DFT results

## HfO$_2$ (P4$_2$/nmc, no. 137), K$_{\mathrm{Hf}}$
HSE06 results
remark: this charge state isn't settled
closest potassium–oxygen distance, charge state +1: 2.34 angstrom
off-center displacement of K (charge state +1): 0.12 angstrom
closest potassium–oxygen distance, charge state 0: 2.31 angstrom
off-center displacement of K (charge state 0): 0.19 angstrom
closest potassium–oxygen distance, charge state -3: 2.44 angstrom
off-center displacement of K (charge state -3): 0.00 angstrom